Computed values

Q: What does DFT-PBEsol give for the (101) face of Pt2Zn (Pmma)?
A: The surface energy per unit area is 1.73 J/m².

Q: What does DFT-r2SCAN give for the (331) face of luzonite Ga3AlAs4 (P-43m) (remark: may be polar)?
A: The surface energy per unit area is 0.96 J/m².

Task: estimate the DFT-r2SCAN result for the (021) face of MgBeGeO4 (Pnma).
Answer: surface energy per unit area 1.62 J/m²

Q: What does DFT-r2SCAN give for the (02-21) face of LiTa3Os4 (R-3m)?
A: The surface energy per unit area is 3.32 J/m².

Q: What does r2SCAN+rVV10 give for the (100) face of Cd4ZnBe3S8 (P1)?
A: The surface energy per unit area is 0.59 J/m².

Q: What does DFT-r2SCAN give for the (010) face of Zr3Bi (Cmcm)?
A: The surface energy per unit area is 1.00 J/m².

Q: What does r2SCAN+rVV10 give for the (111) face of germanium diselenide (GeSe2) (Fdd2)?
A: The surface energy per unit area is 0.24 J/m².

Q: What does DFT-r2SCAN give for the (201) face of AgMg8Cd7Te16 (P-4)?
A: The surface energy per unit area is 0.40 J/m².

Q: What does DFT-r2SCAN give for the (20-21) surface of Li3Ca2PN4 (P-3m1)?
A: The surface energy per unit area is 0.61 J/m².

Task: estimate the DFT-r2SCAN result for the (001) face of TbLu3Fe4Si8 (Pm) (NM calculation).
Answer: surface energy per unit area 1.64 J/m²

Task: estimate the DFT-r2SCAN result for the (103) surface of NaTi2Nb2N5 (C2/m).
Answer: surface energy per unit area 1.20 J/m²

Task: estimate the DFT-r2SCAN result for the (112) face of NaTe2 (I4/mcm) (remark: perhaps lowered by a distortion).
Answer: surface energy per unit area 0.17 J/m²